Formula & Symmetry & System & Method & Remark & Result \\
\hline
layer of atomic O on the Ir(111) surface & - & 5.2 O/nm² & rev-vdW-DF2 & this method missed its lab check on pure metals & mean adsorption energy per O atom (O taken from gaseous H2O minus H2, negative if exothermic) 0.55 eV \\
cubic strontium titanium oxide & Pm-3m, #221 & Zn(Ti) center, chemical potentials referenced to the elemental phases & hybrid DFT (HSE06) & a hybrid suits this metal reservoir poorly; not checked against measurements & energy of defect formation with the Fermi level at the gap centre 7.09 eV; favoured charge state with the Fermi energy at the middle of the band gap -2 e; E_form at the VBM (q = +2) 8.56 eV; E_form at the VBM (q = +1) 8.80 eV; E_form at the VBM (q = -2) 10.42 eV \\
a 5-layer stack of WSe2 in AbA BcB CaC AbA BcB stacking & - & sites lettered from the bottom, anions in capitals & optB86b-vdW & not checked against measurements & VBM energy with the top-side vacuum level set to zero -5.128 eV; conduction-band minimum (CBM) measured from the upper-surface vacuum level -4.080 eV \\
H (interstitial) at a grain boundary in RuAl (CsCl prototype, symmetric tilt, Σ5 (210)[001]) & - & solute coverage 2.51 atoms/nm² & DFT (r2SCAN) & - & smallest distance between an hydrogen atom and any ruthenium atom 1.85 angstrom; grain boundary expansion relative to the clean boundary, measured along the boundary normal 0.04 angstrom \\
free pair of neutral bromine and zirconium atoms & - & spin treatment: unrestricted, state: lowest found & scalar-relativistic r²SCAN & - & expectation value of the S² operator with the atoms 0.7 Å apart 0.75; expectation value of the S² operator with the atoms 0.8 Å apart 0.75; expectation value of the S² operator with the atoms 0.9 Å apart 0.75; expectation value of the S² operator with the atoms 1 Å apart 0.75; expectation value of the S² operator with the atoms 1.1 Å apart 0.75; expectation value of the S² operator with the atoms 1.2 Å apart 3.75 \\
gas-phase DEA reaction SnCl2(NH2)2 + e⁻ → SnCl(NH2)2 + Cl⁻ & - & - & ωB97M-V//ωB97X-D3(BJ) & not checked against measurements & thermochemical onset at 0 K 0.21 eV \\
amorphous 1:3:6 indium-gallium-zinc oxide & - & Zn atom (neighbours O at 1.94, 1.97, 1.97 and 2.15 Å; nearest metal Ga at 2.73 Å; 2.83 Å from the defect) at an O vacancy (charge +1; the missing O was bonded to 1 In, 1 Ga and 2 Zn; nearest metals Zn at 1.8 Å, Zn at 1.9 Å, Ga at 2.3 Å, In at 2.5 Å and Zn at 2.8 Å) & HSE06 on r²SCAN geometries & a learned potential made the glass; this form is never the stable one in HSE06 & spin-up minus spin-down s-electron count in the atomic PAW sphere 0.000 electrons; p-projected spin density integrated over the atomic PAW sphere 0.002 electrons; d contribution to the atomic spin moment inside the PAW sphere 0.005 electrons \\
wurtzite aluminium nitride & - & C(N)–V(Al) center, charge -1, spin 1/2, about Cs symmetry, nucleus: Al with 4 N at 1.80 to 1.91 Å, 3.79 Å from the atom with the most spin, mean of 2 alike & DD-PBE0 on HSE06 geometries & this charge is never the stable one; the isotropic part lacks core polarization & isotropic ²⁷Al HFCC -2.96 MHz; ²⁷Al anisotropic hyperfine constant b (A∥ = a + 2b) 0.30 MHz \\
first intermediate in the aqueous cleavage of the Si-Si bond of SiH2(OH)-Si(GeH3)3 (a cluster model of SiGe) by OH⁻ & - & 3 further explicit waters, etchant at 1 mol/L, associative path; at this point: adduct & ωB97M-V/SMD//B3LYP-D4 & - & WBI of the Si–Si bond to the leaving group 0.87; central Si atomic charge (IAO) 0.95 e; leaving Si atom charge (IAO) -0.11 e \\
reaction Co(Me-amd)2(g) + Si2H6(g) → CoSi2(s) + HMe-amd(g) + CH3NCNCH3(g) + 1/2 C2H4(g) + 3 H2(g) & - & HMe-amd: N,N'-dimethylacetamidine, Me-amd: N,N'-dimethylacetamidinate & r²SCAN+rVV10//rev-vdW-DF2 & this method missed its lab check, putting depositions too far uphill & E_elec(products) − E_elec(reactants) -1.14 eV; Gibbs free energy of reaction at 200 °C and 1 bar partial pressure of each gas -3.22 eV; Gibbs free energy of reaction at 300 °C and 1 bar partial pressure of each gas -3.61 eV; Gibbs free energy of reaction at 400 °C and 1 bar partial pressure of each gas -4.01 eV \\
gas-phase reaction Rh(Me-amd)(C2H4)2 → Rh(C2H4)2 + Me-amd & - & Me-amd: N,N'-dimethylacetamidinato & a collision-limit estimate on ωB97M-V//PBE0-D3(BJ) & not checked against measurements; unsure, as CCSD(T) disagrees & log10 k_∞ (s⁻¹), upper bound, 200 °C -14.0; log10 k_∞ (s⁻¹), upper bound, 300 °C -8.1; log10 k_∞ (s⁻¹), upper bound, 400 °C -3.9 \\
SiClI adsorbed on Si-terminated ZrSi2(021) (axes c < a < b) & - & - & rev-vdW-DF2 & - & shortest Si_ads–Si_surf distance 2.39 angstrom; d_min(Si–Zr), adsorbate Si to surface Zr 3.30 angstrom; Cl-Si bond length of the adsorbed species 2.10 angstrom; Si-I bond length of the adsorbed species 2.54 angstrom \\